Simulation summary

Within DFT-PBEsol, Hf3P4 [R-3m] (lattice parameters set to Th3P4 values) is found to have an average distance from each atom to its closest neighbor of 2.751 Å and a d_avg (Hf site to first-shell neighbours) of 2.941 Å.

Within DFT (r2SCAN), BiTaNa2O6 [R3] (+1.6% equibiaxial strain in (0001), other strain components zero) is found to have an average distance from each atom to its closest neighbor of 2.081 Å, a minimum first-shell distance around Bi of 2.103 Å and a maximum first-shell bond length around bismuth of 2.107 Å.

Within hybrid DFT (HSE06), MgPb2S2Se [P-3m1] (lattice parameters set to Pb2CdS2Se values) is found to have an average distance from each atom to its closest neighbor of 2.888 Å and an average of the 6 shortest interatomic distances from the Mg site of 2.755 Å.

GaAu2Zr [Fm-3m] (lattice parameters set to ZrCu2Ga values) was studied in DFT (r2SCAN), where its average distance from each atom to its closest neighbor equals 2.676 Å and its average of the 8 shortest interatomic distances from the Au site equals 2.676 Å.

CdZn2SeTe2 [P2] (+2.4% uniaxial strain along [010], other dimensions held) was studied in hybrid DFT (HSE06), where its average distance from each atom to its closest neighbor equals 2.658 Å, its minimum first-shell distance around Te equals 2.686 Å and its maximum first-shell bond length around tellurium equals 2.872 Å.

Within DFT (r2SCAN), ordered Cd0.2Hg0.8Se0.6Te0.4 [Imm2] (+1.6% equibiaxial strain in (001), other strain components zero) is found to have an average distance from each atom to its closest neighbor of 2.748 Å, a minimum first-shell distance around Cd of 2.710 Å and a maximum first-shell bond length around cadmium of 2.846 Å.

RbO3Cl [R3m] (on the lattice of CsO3Cl) was studied in DFT (r2SCAN), where its average distance from each atom to its closest neighbor equals 1.832 Å and its average of the 19 shortest interatomic distances from the Rb site equals 3.552 Å.

CsO4Br [F-43m] (lattice parameters set to CsO4Cl values) was studied in hybrid DFT (HSE06), where its average distance from each atom to its closest neighbor equals 1.902 Å and its average of the 4 shortest interatomic distances from the Br site equals 1.615 Å.

ordered Ba0.5Ca0.5AgTeF [P4mm] (lattice parameters set to BaSrAg2Te2F2 values) was studied in DFT (r2SCAN), where its average distance from each atom to its closest neighbor equals 2.714 Å and its average of the 4 shortest interatomic distances from the Ca site equals 2.462 Å.

Within hybrid DFT (HSE06), ordered In0.25Al0.75P0.5Sb0.5 [Cm] (shear strain of +0.75% between the [010] and [001] directions) is found to have an average distance from each atom to its closest neighbor of 2.476 Å, a minimum first-shell distance around Sb of 2.604 Å and a maximum first-shell bond length around antimony of 2.754 Å.

ordered Ga0.5Al0.5N [R3m] (uniaxial [11-20] strain of +1%, laterally clamped) was studied in DFT (r2SCAN), where its average distance from each atom to its closest neighbor equals 1.905 Å, its minimum first-shell distance around N equals 1.886 Å and its maximum first-shell bond length around nitrogen equals 1.965 Å.

TaCu2Al3 [P4/mmm] (on the lattice of TaCu2Zn3) was studied in DFT (r2SCAN), where its average distance from each atom to its closest neighbor equals 2.564 Å and its d_avg (Al site to first-shell neighbours) equals 2.728 Å.

Within DFT (r2SCAN), IrV [Pmma] (lattice parameters set to CrIr values) is found to have an average distance from each atom to its closest neighbor of 2.551 Å and an average of the 12 shortest interatomic distances from the V site of 2.626 Å.

ZrNb2Mg2 [I4/mmm] (lattice parameters set to Mg2Hf2Zr values) was studied in DFT (r2SCAN), where its average distance from each atom to its closest neighbor equals 3.113 Å and its average of the 12 shortest interatomic distances from the Nb site equals 3.140 Å.

Within DFT (r2SCAN), HfO2 [C2/m] (on the lattice of TiO2) is found to have an average distance from each atom to its closest neighbor of 1.899 Å and a d_avg (Hf site to first-shell neighbours) of 1.973 Å.

Within DFT (r2SCAN), Ti3N2 [R3m] (lattice parameters set to Hf3N2 values) is found to have an average distance from each atom to its closest neighbor of 2.129 Å and a d_avg (Ti site to first-shell neighbours) of 2.206 Å.